Calculated properties

RPBE ΔSCF on r2SCAN+rVV10 geometries gives an F atom (in C2H6FSi; bonded to Si, and to Mo of the surface) of reacted SiMe3F (split into C2H6FSi (on Mo) and CH3 (on Mo)) on pristine Mo(110) (areal coverage of 0.89 per square nanometer) (remark: its lab check passed, but had no case like this; other products may be lower) a F 1s binding energy (referenced to the Fermi level, calibrated to one measured line) of 685.44 eV.

PBEsol ΔSCF on r2SCAN+rVV10 geometries gives an F atom (in C4F6; bonded to C; F-C 1.34 Å; one of 3 alike) of reacted hexafluorobutadiene (rearranged) on clean anatase TiO$_{2}$(101) surface (areal coverage of 0.86 per square nanometer) (remark: its lab check passed, but had no case like this; other products may be lower) a F 1s binding energy (referenced to the vacuum level of the adsorbate-free surface, calibrated to one measured line) of 693.40 eV.

RPBE ΔSCF on r2SCAN+rVV10 geometries predicts that an F atom (in F2HN, which has no bond to the surface; bonded to N; one of 2 alike) of reacted NF3 (split into F2HN (with H from the slab, with no bond to the surface) and F (on Ti)) on TiN(111), with a full layer of NH in the places of the next N (coverage 1.08 per nm²) (remark: its lab check passed, but had no case like this; an idealized termination; other products may be lower; a charge-transfer final state, so the main line may lie higher) has a F 1s binding energy (referenced to the Fermi level, calibrated to one measured line) of 686.36 eV.

r2SCAN ΔSCF on r2SCAN+rVV10 geometries predicts that an F atom (bonded to Hf of the surface) of reacted F2 (split into 2 × F (on Hf)) on pristine (001) facet of m-HfO$_{2}$ (areal coverage of 0.95 per square nanometer) (remark: its lab check passed, but had no case like this; the surface is metastable, as it has a lower form; other products may be lower) has a F 1s binding energy (referenced to the vacuum level of the adsorbate-free surface, calibrated to one measured line) of 689.92 eV.

PBEsol ΔSCF on HSE06 geometries gives an added F atom (bonded to 1 Si at 1.61 Å; 0.3 Å into the amorphous SiO2 from the interface) at a Si dangling bond (backed by two Si and one Ge) with added F (charge 0; 0.3 Å into the Si0.75Ge0.25 from the interface) in a stack of SiO$_{2}$ on Si$_{0.75}$Ge$_{0.25}$(110) biaxially strained to the Si lattice constant (remark: atoms' shifts narrowly missed their lab check; one small model of the interface) a F 1s BE referenced to the Si$_{0.75}$Ge$_{0.25}$ VBM (calibrated to a single experimental peak) of 685.25 eV.